Si–Ge oxidation by H2O2(aq) in SiGe modeled as the SiH2(GeH3)-GeH3 cluster, cluster-continuum, 1 added explicit waters, etchant at 1 M, single-step oxidative path by LC-ωPBE-D3(BJ)/SMD//B3LYP-D4 (remark: this method missed its lab check; ωB97M-V's barriers for Ge and SiGe are far above those from measured etch rates) → ΔG‡ at 25 °C (maximum rise in G from the reactants or any prior minimum) 149.7 kJ/mol, decadic logarithm of the Eyring–Polanyi rate per bond in s⁻¹ at 25 °C with etchant at 1 mol dm⁻³ -13.4
(10-14) surface of CoCl2 with one extra CoCl2 unit, ligand transfer Cl* + HCOOH → HCOO* + HCl, which hands HCOO to the added Co atom (originally bonded to 4 Cl), periodic surface cell, 1.49 nm² in area by rev-vdW-DF2//r2SCAN+rVV10 (remark: r2SCAN+rVV10 missed its lab check on barriers; a lower path may exist; the saddle may be that of another motion) → activation barrier relative to the adsorbed state 1.07 eV, transition-state energy relative to the separated reactants -0.04 eV, barrier for the reverse step, starting from an intermediate 0.43 eV, highest overall barrier between any state and a later state, with the desorption step counted 1.28 eV
bixbyite In2O3 (space group Ia-3), Se on O's site, net spin 0 μB at charge +4 and 1 μB at charge +3 by HISS (remark: it has rearranged away from the named sites; one charge is never the lowest (negative U); from an extrapolated curve; such barriers missed their lab check, and real ones can be far lower) → classical activation energy for electron capture at charge +4, from the CC diagram 0.20 eV, Marcus activation energy for electron capture by the defect in charge state +4 0.18 eV
4H-silicon carbide, complex of a Mg atom occupying a Si lattice site and a C interstitial (Mg_{Si}–C_{i}), 4H polytype, charge +1, spin 1/2, on the quasi-cubic site of Si, about Cs symmetry, nucleus: C with 4 Si at 1.87 to 1.90 Å, 4.27 Å from the atom with the most spin, mean of 2 alike by r2SCAN on HSE06 geometries (remark: in a test radical the isotropic part was over 25% off the all-electron value) → A_iso(¹³C) 12.0 MHz, axial component b of the carbon-13 hyperfine tensor (A∥ = a + 2b) 1.76 MHz
InGaZnO4 in the R3m structure with 11.1% Se occupancy of the Ga positions (dopant density 1.4×10²¹ cm⁻³), Ga/Zn layer-ordered crystal, periodic neutral dopants on Cs sites, pristine r2SCAN cell, no SOC by TASK on r2SCAN geometries (remark: not checked against measurements; another form is close in energy, and other methods may prefer it) → cell volume times rms matrix element of the dopant potential between conduction states separated by 0.73 Å⁻¹ and lying 1.51 eV from the band edge 100 eV Å³
GaEt3 adsorbed on amorphous Al2O3 with 7.2 F per nm², coverage 0.90 per nm², intact by RPBE-D3//r2SCAN+rVV10 (remark: not checked against measurements; one small patch, and a learned potential made the glass; the surface is metastable, as it has a lower form; a bond of the surface opens) → adsorption energy, negative when adsorption is favourable -0.96 eV
HfZrO4 (HZO) (space group Pc), complex of a Ga atom occupying a Hf lattice site and a W atom occupying a Hf lattice site (Ga_{Hf}–W_{Hf}), polar orthorhombic phase, Hf and Zr in alternate (001) planes, charge -2, spin 3/2, about C1 symmetry, nucleus: Ga with 6 O at 1.93 to 2.19 Å, part of the defect, 3.52 Å from the atom with the most spin by HSE06 (remark: the isotropic part lacks core polarization) → isotropic hf interaction constant a of ⁶⁹Ga 30.4 MHz, ⁶⁹Ga anisotropic hyperfine parameter b (A∥ = a + 2b) 0.65 MHz
a Si vacancy near the interface of SiO2 on Si(111), 1.9 Å into the Si from interface 1, at a site bonded to 4 Si, Fermi level at the VBM of Si, against Si by HISS (remark: one site in one model; the carrier is trapped on other atoms nearby; not checked against measurements) → formation energy for a defect charge of -2 6.44 eV
rutile SnO2 (space group P42/mnm), vanadium (V, which isn't a vacancy) on Sn's site, net spin 0 μB at charge +1 and 1 μB at charge 0 by HISS (remark: such barriers missed their lab check, and real ones can be far lower) → classical activation energy for electron capture at charge +1, from the CC diagram 0.35 eV, Marcus activation energy for electron capture by the defect in charge state +1 0.56 eV, height of the crossing point above the initial-state minimum in the configuration coordinate diagram, hole capture at q = 0 0.01 eV, Marcus barrier for valence-band hole capture by the 0 charge state 0.00 eV
MgO (magnesia) (space group Fm-3m), Tc atom occupying a Mg lattice site (Tc_{Mg}), charge 0, spin 1/2, about D4h symmetry, nucleus: Mg with 6 O at 2.09 to 2.12 Å, 2.99 Å from the atom with the most spin, mean of 4 alike by r2SCAN on HSE06 geometries (remark: the isotropic part lacks core polarization) → ²⁵Mg Fermi contact term a_iso -0.38 MHz, anisotropic ²⁵Mg hyperfine coupling constant b (A∥ = a + 2b) -0.14 MHz
Al6 Re1 (space group Cmcm), interstitial Cl atom (Cl_{i}) by r2SCAN + defect scattering theory (remark: not checked against measurements; only the initial slope, as a whole at.% may add far less; a host atom left its site as it relaxed) → Δρ0,avg/c in the dilute limit 44.1 μΩ cm per at.%, Δρ0,a/c in the dilute limit 74.3 μΩ cm per at.%, specific residual resistivity along the b axis (dilute limit) 30.7 μΩ cm per at.%, specific residual resistivity along the c axis (dilute limit) 27.4 μΩ cm per at.%
a-In–Ga–Zn–O with cation ratio In:Ga:Zn = 5:1:6, O atom (bonded to 1 In and 3 Zn at 1.96 to 2.22 Å), quenched structure 7, no defects by HSE06 on r2SCAN geometries (remark: such values missed their lab check; a learned potential made the glass) → ¹⁷O quadrupolar coupling constant C_Q 2.14 MHz
4H-SiC (space group P6₃mc) in which V replaces 2.78% of the C atoms (1.3×10²¹ cm⁻³), periodic array of neutral dopants, hexagonal site beside 4 Si, at the undoped r2SCAN lattice, site symmetry m, no SOC by r2SCAN (remark: not checked against measurements; another form is close in energy, and other methods may prefer it) → shift ΔE of the lowest CBM-derived majority-spin level upon doping -0.137 eV, spectral weight of the lowest sublevel of the split conduction band edge (majority spin) 65 %, majority-spin energy shift due to doping of the second-lowest-lying level of the split conduction band bottom 0.256 eV, SW of the second-lowest conduction-band-edge sublevel, majority spin 18 %
reaction Ti(N(CH3)2)4(g) + SiH3N(CH3)2(g) → TiSi(s) + HN(CH3)2(g) + 4 CH3NCH2(g) + 3 H2(g) by ωB97M-V with measured sublimation enthalpies and rev-vdW-DF2's formation energy of the solid (remark: this method missed its lab check) → ΔH_298K for the reaction 3.97 eV
free-standing (001) slab of monoclinic (P21/c) HfO2 with 6 cation layers, p(2×1), clean surfaces, 2 Al on Hf sites plus 1 O vacancy per 53 Å², dopants one cation layer below the surface by PBEsol on r2SCAN+rVV10 geometries (remark: the same calculation in r2SCAN+rVV10 missed its lab check) → dopant segregation energy referenced to the central layers of the film (negative values favour segregation) -0.583 eV per Al
the gas-phase ion-pair formation e⁻ + Sb(NMe2)2 → Sb(NMe2)⁻ + NMe2⁺ (rearranged) + e⁻ by CCSD(T)//ωB97X-D3(BJ) (remark: not checked against measurements) → 0 K thermochemical limit for the reaction 6.78 eV
5-layer stack of BN in Ab Bc Cb Ba Ac stacking, sites labeled bottom to top, uppercase for anions and lowercase for cations by optB86b-vdW (remark: not checked against measurements; this method probably binds layers somewhat too strongly) → binding energy per interface between layers 25.48 meV/Å²
Mg1 Se4 Zn3 (space group P-43m), In atom occupying a Mg lattice site (In_{Mg}), chemically ordered alloy by r2SCAN → N_unpaired (q = +1) 0.0, N_unpaired (q = 0) 1
a single W adatom on Ta(110) with Ti in a quarter of its top layer by RPBE (remark: not checked against measurements; the added element's arrangement is assumed) → surface migration energy by the hopping mechanism, easiest direction 0.828 eV
bare tetragonal SrTiO3(001), TiO2-ended, ordered monolayer of the thiol C10H5F17S (R-SH → RS* + H*, R = 1H,1H,2H,2H-perfluorodecyl, H* on a surface anion), grafting density 3.3 molecules/nm², 1 per simulation cell by optB88-vdW on rev-vdW-DF2 geometries (remark: this kind of calculation missed its lab check; such changes were mostly too negative) → ΔWF upon coating (vacuum-level offset, band bending not included) 1.19 eV
amorphous Ga-Zn oxide (Ga:Zn = 5:1), Zn atom (bonded to 4 O; 3.62 Å from the defect) at an O vacancy holding one H (charge +1; as H on metal; the missing O was bonded to 3 Ga and 1 Zn; nearest metals Ga at 1.7 Å, Ga at 2.1 Å, Ga at 2.3 Å, Zn at 2.8 Å and Ga at 3.5 Å) by r2SCAN (remark: such values missed their lab check; a learned potential made the glass) → ⁶⁷Zn NMR quadrupolar coupling parameter C_Q -15.1 MHz, ηQ 0.48
rutile GeO2 (space group P42/mnm), Sb on Ge's site next to Si on Ge's site, charge +1, atom: Si with 6 O at 1.76 to 1.85 Å, part of the defect by HSE06 ΔSCF on r2SCAN geometries (remark: such values missed their lab check; the frozen core may make Si's shifts 10 to 20% too large) → ΔEB(Si 2p) relative to Si_Ge (q = 0) 0.39 eV
HfO2 in the antipolar Pbca structure, dual-substituted on the cation sublattice with 9.38% Sc and 9.38% P, zero pressure, one Hf26Sc3P3O64 SQS by r2SCAN+rVV10 → mean Bader charge on Sc atoms 2.14 e, mean Bader charge on Hf atoms 2.72 e, mean Bader charge on P atoms 3.85 e, mean Bader charge on O atoms -1.39 e
a-In–Ga–Zn–O with cation ratio In:Ga:Zn = 2:3:1, O atom (bonded to 2 In and 2 Ga; 3.75 Å from the defect) at an O vacancy holding one H (charge -1; as H on metal; the missing O was bonded to 1 In and 2 Ga; nearest metals In at 1.8 Å, Ga at 1.8 Å, Ga at 2.4 Å, Zn at 2.8 Å and In at 2.9 Å) by r2SCAN (remark: not checked against measurements; a learned potential made the glass; metals trap two of the electrons, and in HSE06 such forms are almost never as stable as charge +1; without the cell's charged background, about 0.2 eV higher per unit of positive charge; with the core hole its sign may differ) → initial-state O 1s core-level shift (CLS) from the mean O binding energy in the defect-free film 0.66 eV, ΔEB(O 1s, initial state) with respect to the same site in the defect-free cell -0.10 eV